Simulation summary

Tl2O6BrCl (R3m)
functional: BLYP
elastic stiffness coefficient c<sub>33</sub>: 9.92 GPa
elastic stiffness coefficient c<sub>44</sub>: 5.98 GPa
Poisson's ratio (Hill): 0.298
polycrystalline P-wave velocity: 2.042 km s⁻¹
transverse wave speed c<sub>T</sub> in a polycrystalline solid: 1.096 km s⁻¹
Debye temperature derived from elastic moduli: 132.8 K

NaHTe (P2<sub>1</sub>/m, #11)
functional: DFT-HSE06
electron effective mass: 0.52 m0